hafnon (HfSiO4), Pb substitutional on Si (Pb_Si) by DD-RSH-CAM (remark: this charge state isn't settled) → shortest Pb–O bond length, q = +4 1.94 Å, distance of the Pb atom from the lattice site, charge +4 1.62 Å, shortest Pb–O bond length, q = +3 1.91 Å, distance of the Pb atom from the lattice site, charge +3 1.36 Å, shortest Pb–O bond length, q = 0 1.92 Å, distance of the Pb atom from the lattice site, charge 0 0.12 Å